Calculated properties

According to RPBE//rev-vdW-DF2, the splitting of adsorbed HF into fluorine and hydrogen adatoms on the ruthenium/silicon-terminated (110) face of RuSi with the CsCl crystal structure has an activation energy (Ea) relative to the adsorbed reactant state of 0.77 eV and a saddle-point energy with respect to the gaseous reactant of 0.72 eV.
According to r2SCAN+rVV10//rev-vdW-DF2, the reaction AlHBr* → AlH* + Br* on Al-terminated Al3Ta(110) (remark: the same calculation in rev-vdW-DF2 missed its lab check) has an activation energy (Ea) relative to the adsorbed reactant state of 0.60 eV.
According to r2SCAN+rVV10//rev-vdW-DF2, the reaction CH3NH2* → CH3NH* + H* on Si-terminated C54-TiSi2(111) (remark: the same calculation in rev-vdW-DF2 missed its lab check) has an activation energy (Ea) relative to the adsorbed reactant state of 0.85 eV and a saddle-point energy with respect to the gaseous reactant of -0.08 eV.
At the r2SCAN+rVV10//rev-vdW-DF2 level, the reaction CH2CHCHCH* → CHCHCHCH* + H* on Si-terminated hexagonal MoSi2(10-11) (remark: the same calculation in rev-vdW-DF2 missed its lab check; the barrier may be far too high, as the path may not begin at the reactant's lowest pose) shows an activation energy (Ea) relative to the adsorbed reactant state of 0.78 eV.